Calculated properties

We ran PET-OMat-S (machine-learned potential) on B2O6ScY (R-3) (under biaxial strain of +2% in the (0001) plane) and found that its E(ε) − E(0) is 7.713 meV/atom and its average in-plane stress (σxx + σyy)/2 (tensile > 0) is 5.491 GPa.
We ran MACE-MPA-0 (machine-learned potential) on Ge2IrMo (P21) (under biaxial strain of -2.4% in the (001) plane) and found that its E(ε) − E(0) is 10.39 meV/atom and its average in-plane stress (σxx + σyy)/2 (tensile > 0) is -4.729 GPa.
When GeMg2O6Ti (R3) (under biaxial strain of -2.4% in the (10-10) plane) is calculated with rigid-ion Morse (force field), the E(ε) − E(0) is 12.74 meV/atom and the average in-plane stress (σxx + σyy)/2 (tensile > 0) is -8.569 GPa.
When MoTaW6 (P2/m) (under biaxial strain of +2% in the (001) plane) is calculated with EAM (force field), the E(ε) − E(0) is 19.75 meV/atom and the average in-plane stress (σxx + σyy)/2 (tensile > 0) is 9.588 GPa.
When Al2GaN4Sc (Pm) (+4.5% biaxial strain in (010), no Poisson relaxation) is calculated with PET-MAD-S 1.6 (machine-learned potential), the E(ε) − E(0) is 59.04 meV/atom and the average in-plane stress (σxx + σyy)/2 (tensile > 0) is 16.70 GPa.
When Al2As3GaInP (Pm) (+1.5% biaxial strain in (001), no Poisson relaxation) is calculated with PBEsol, the E(ε) − E(0) is 4.698 meV/atom.
We ran SevenNet-0+D3(BJ) (machine-learned potential) on AlGaO6W (P-421m) (under biaxial strain of -0.5% in the (001) plane) and found that its E(ε) − E(0) is 0.545 meV/atom and its average in-plane stress (σxx + σyy)/2 (tensile > 0) is -1.719 GPa.
When GeO4Si (P21/c) (uniaxial strain ∥ [001]: -0.75%) is calculated with rigid-ion Morse (force field), the E(ε) − E(0) is 0.629 meV/atom and the tension-positive uniaxial stress is -2.872 GPa.
When As4Li7V (C2/c) (+2.4% [100]/[010] shear strain) is calculated with PBEsol, the E(ε) − E(0) is 0.855 meV/atom and the tangential stress is 0.646 GPa.
When Al4CuRu (P4/nmm) (under biaxial strain of -2% in the (001) plane) is calculated with PBE (remark: doubtful), the E(ε) − E(0) is 5.994 meV/atom.
When MoSi6W2 (C222) (under biaxial strain of +1.5% in the (001) plane) is calculated with PBEsol, the E(ε) − E(0) is 7.722 meV/atom and the average in-plane stress (σxx + σyy)/2 (tensile > 0) is 6.097 GPa.
When Hg2PbTe4Zn (Pmm2) (under biaxial strain of +0.5% in the (001) plane) is calculated with PBEsol, the E(ε) − E(0) is 0.137 meV/atom and the average in-plane stress (σxx + σyy)/2 (tensile > 0) is 0.138 GPa.
When LiNbO3-type lithium metatantalate (under biaxial strain of +0.75% in the (0001) plane) is calculated with PBEsol, the E(ε) − E(0) is 0.628 meV/atom and the average in-plane stress (σxx + σyy)/2 (tensile > 0) is 1.713 GPa.
We ran optB88-vdW on Al2NP (P3m1) (under biaxial strain of -1.5% in the (0001) plane) and found that its E(ε) − E(0) is 5.313 meV/atom and its average in-plane stress (σxx + σyy)/2 (tensile > 0) is -3.800 GPa.
When CdHgSeTe (R3m) (uniaxial strain ∥ [0001]: +1%) is calculated with r²SCAN, the E(ε) − E(0) is 0.547 meV/atom and the tension-positive uniaxial stress is 0.545 GPa.
We ran MACE-MPA-0 (machine-learned potential) on Fe3GeSn (R3m) (under biaxial strain of -1.5% in the (0001) plane) and found that its E(ε) − E(0) is 5.541 meV/atom and its average in-plane stress (σxx + σyy)/2 (tensile > 0) is -4.134 GPa.
When Ru4GeSi3 (R3) (+1.2% uniaxial strain along [0001]) is calculated with PBEsol, the E(ε) − E(0) is 1.920 meV/atom and the tension-positive uniaxial stress is 3.946 GPa.
When Ti2W (I4/mmm) (+1.5% biaxial strain in (001), no Poisson relaxation) is calculated with EAM (force field), the E(ε) − E(0) is 9.672 meV/atom and the average in-plane stress (σxx + σyy)/2 (tensile > 0) is 5.912 GPa.
We ran PBEsol on MoN2W (P-3m1) (+2% biaxial strain in (10-10), no Poisson relaxation) (remark: doubtful) and found that its E(ε) − E(0) is 22.52 meV/atom.
We ran PBE on delafossite CuLaO2 (R-3m) (under biaxial strain of -0.75% in the (0001) plane) and found that its E(ε) − E(0) is 1.072 meV/atom and its average in-plane stress (σxx + σyy)/2 (tensile > 0) is -1.245 GPa.
We ran PBEsol on AgCuAl2 (P4mm) (+1.5% uniaxial strain along [100]) (remark: doubtful) and found that its E(ε) − E(0) is 0.495 meV/atom.
When In2GaAlSb4 (P3m1) (+1.2% biaxial strain in the (0001) plane) is calculated with PBEsol, the E(ε) − E(0) is 2.671 meV/atom and the average in-plane stress (σxx + σyy)/2 (tensile > 0) is 1.125 GPa.
We ran LDA on rock-salt zinc monoxide (Fm-3m) (under biaxial strain of -0.5% in the (001) plane) and found that its E(ε) − E(0) is 0.378 meV/atom and its average in-plane stress (σxx + σyy)/2 (tensile > 0) is -1.313 GPa.
When hcp elemental iron (P63/mmc) (+2.25% biaxial strain in (10-10), no Poisson relaxation) is calculated with SevenNet-0 (machine-learned potential), the E(ε) − E(0) is 5.005 meV/atom and the average in-plane stress (σxx + σyy)/2 (tensile > 0) is 1.897 GPa.
When AsBrMg2 (R-3m) (under biaxial strain of -1% in the (10-10) plane) is calculated with PBE, the E(ε) − E(0) is 0.892 meV/atom and the average in-plane stress (σxx + σyy)/2 (tensile > 0) is -0.644 GPa.
When In6AlP4As3 (R3m) (+1% uniaxial strain along [0001], other dimensions held) is calculated with LDA, the E(ε) − E(0) is 1.009 meV/atom and the tension-positive uniaxial stress is 1.247 GPa.
When TiW (Pm-3m) (uniaxial strain ∥ [111]: +2.4%) is calculated with EAM (force field), the E(ε) − E(0) is 8.822 meV/atom and the tension-positive uniaxial stress is 6.936 GPa.
When TaV3O8 (Cmmm) (-0.8% biaxial strain in the (100) plane) is calculated with PET-OMat-S (machine-learned potential), the E(ε) − E(0) is 2.443 meV/atom and the average in-plane stress (σxx + σyy)/2 (tensile > 0) is -4.598 GPa.
When Fe6Co6PtNi (P4mm) (+0.5% biaxial strain in the (100) plane) is calculated with EAM (force field), the E(ε) − E(0) is 0.242 meV/atom and the average in-plane stress (σxx + σyy)/2 (tensile > 0) is 0.668 GPa.
We ran CHGNet 0.3.0 (machine-learned potential) on MoO6Sr2Ti (I4/m) (uniaxially strained by -4.5% along [100], zero transverse strain) and found that its E(ε) − E(0) is 16.09 meV/atom and its tension-positive uniaxial stress is -9.774 GPa.
When Ga3AsP2O12 (C2) (-0.8% biaxial strain in the (001) plane) is calculated with PBEsol, the E(ε) − E(0) is 0.604 meV/atom and the average in-plane stress (σxx + σyy)/2 (tensile > 0) is -0.532 GPa.
When CGeSn2 (R3m) (under biaxial strain of -0.5% in the (10-10) plane) is calculated with SevenNet-0 (machine-learned potential), the E(ε) − E(0) is 0.285 meV/atom and the average in-plane stress (σxx + σyy)/2 (tensile > 0) is -0.414 GPa.